DFT results

According to DFT-PBEsol, the (10-10) Al3Cu2PtZr3 surface (P-62m, #189) (thickness t = 22.7 Å) has a calculated band gap of 0.00 eV.
According to N12, the (010) surface of Cu2CdGeSeTe3 (Cm) (12.8 Å film) has a calculated band gap of 0.43 eV.
At the rev-vdW-DF2 level, Co2ScBSi (I4mm, #107) shows a calculated band gap of 0.00 eV.
According to HSE12s, the (010) Zn2Ca3Si4 surface (C2/m, #12) (thickness t = 8.2 Å) has a calculated band gap of 0.00 eV.
According to r²SCAN+D3(BJ)-ATM, MgCd2STe2 (Cm) has a calculated band gap of 1.55 eV.
At the DFT-PBEsol level, the (110) CuGeP2 surface (I-42d, #122) (thickness t = 7.5 Å) shows a calculated band gap of 0.00 eV.
At the MGGAC level, SnRuCe (C2/m, #12) shows a calculated band gap of 0.00 eV.
According to DFT-PBEsol, LiC2HO2 (P-1, #2) has a calculated band gap of 3.11 eV.